Computed values

[LDA] ordered InSe₀.₅S₀.₅ (space group Pmn2₁), (100) face, 6.1 Å thick layer (remark: doubtful: it includes the strain energy of another functional's geometry): surface energy per unit area = 0.70 J m-2
[r2SCAN+rVV10] PdPtTe₄ (space group P2₁/c), (001) face, 13.3 Å thick layer (remark: doubtful: it includes the strain energy of another functional's geometry): surface energy per unit area = 0.43 J m-2
[revPBE+D3(BJ)] BiNaS₂ (space group R3̄m), (112̄0) face, 8.1 Å thick layer (remark: doubtful: it includes the strain energy of another functional's geometry): surface energy per unit area = 0.74 J m-2
[PET-OMat-S (machine-learned potential)] PdCo₂ (space group Immm), (001) face, 15.8 Å thick layer: surface energy per unit area = 2.51 J m-2
[LDA] Ti (space group P6/mmm), (11-20) surface, 9.1 Å film (remark: doubtful: it includes the strain energy of another functional's geometry): surface energy per unit area = 2.27 J m-2; vs measured: Ti (phase not stated): mean surface energy = 1.69 J/m² (at melting point)
[PBEsol] NiRuSi₄ (space group R3̄m), (112̄0) face, 3.9 Å thick layer: surface energy per unit area = 1.48 J m-2
[PET-OMAD-S (machine-learned potential)] WMoSi2 (space group P-3m1), (10-10) surface, 5.4 Å film: surface energy per unit area = 2.21 J m-2
[SevenNet-l3i5 (machine-learned potential)] Co₃Ge₂ (space group P6̄m2), (112̄0) face, 5.8 Å thick layer: surface energy per unit area = 1.36 J m-2
[MACE-MPA-0 (machine-learned potential)] trigonal Te, (101̄1) face, 9.5 Å thick layer (remark: doubtful): surface energy per unit area = 0.13 J m-2
[SevenNet-l3i5 (machine-learned potential)] ZnMg₅O₆ (space group C2/m), (100) face, 6.3 Å thick layer: surface energy per unit area = 0.86 J m-2
[PBE+D3(BJ)] ordered Ge₀.₅Si₀.₅O₂ (space group Pmn2₁), (010) face, 8.7 Å thick layer (remark: doubtful: it includes the strain energy of another functional's geometry): surface energy per unit area = 1.03 J m-2
[PBE] Cr (space group Im3̄m), (111) face, 9.9 Å thick layer (remark: doubtful): surface energy per unit area = 3.41 J m-2; vs measured: Cr (Im-3m): mean surface energy = 2.3 J/m² (solid at melting point)
[PBE] AlRu₂Ta (space group P4/mmm), (110) face, 8.8 Å thick layer: surface energy per unit area = 2.37 J m-2
[PBEsol] ScSrSi₄ (space group I4̄m2), (100) face, 8.4 Å thick layer: surface energy per unit area = 0.80 J m-2
[LDA] delta-TiN, (001) face, 17.0 Å thick layer (remark: doubtful: it includes the strain energy of another functional's geometry): surface energy per unit area = 1.75 J m-2
[revPBE] RuMo (space group P6̄m2), (112̄0) face, 4.1 Å thick layer (remark: doubtful: it includes the strain energy of another functional's geometry): surface energy per unit area = 2.46 J m-2